Calculated properties

Q: What does HSE06 give for monoclinic Sr3Ga2P4 [C2/c]?
A: The theoretical E_gap is 1.77 eV.

Task: estimate the strained cells' stresses (r2SCAN) result for monoclinic Ba5Ce4ZrO15 [C2/m].
Answer: longitudinal modulus M passed to AMSET 192 GPa

Task: estimate the an optimally tuned hybrid (PBE-based, with a spin-orbit correction) result for kesterite Cu2BeSnSe4.
Answer: theoretical optimally tuned hybrid-functional separation between the lowest direct gap and the fundamental gap 0.00 eV

Task: estimate the r2SCAN+U, with HSE06's ε∞ result for cubic MgFeCr4O8 [F-43m].
Answer: maximum electromechanical coupling coefficient k_t² 0.1 %, maximum longitudinal piezoelectric voltage coefficient 10.6 mV m/N, highest thin-film figure of merit for energy harvesting (e31,f²/ε) 0.9 GPa and k²_max (thickness-shear mode) 0.7 %